DFT results

Q: What does r2SCAN give for CoNi<sub>2</sub>Sn<sub>4</sub> in No. 12?
A: The volume is 17.6 Å³/atom.